First-principles data

TiGe₂O₆ in C2, No. 5, (001) slab, 5.8 Å thick film / DFT (PBEsol) / surface energy 1.42 J m-2
TiO₂-II in Pbcn, No. 60, (100) slab, 4.5 Å thick film / MACE-MPA-0+D3(BJ) (machine-learned potential) / surface energy 1.41 J m-2; vs observed: TiO2 (rutile, P42/mnm): mean surface energy = 2.2 J/m² (anhydrous surface)
PtNi in R3̄m, No. 166, (112̄0) slab, 4.0 Å thick film / PET-OMat-S (machine-learned potential) / surface energy 2.13 J m-2
Ti in Fm-3m, (110) surface, 22.9 Å film / PET-OMat-S (machine-learned potential) / surface energy 1.77 J m-2; vs observed: Ti (phase not stated): mean surface energy = 1.69 J/m² (at melting point)